## Al2CoTi (Fm-3m, no. 225)
r²SCAN results
volume: 13.7 Å³/atom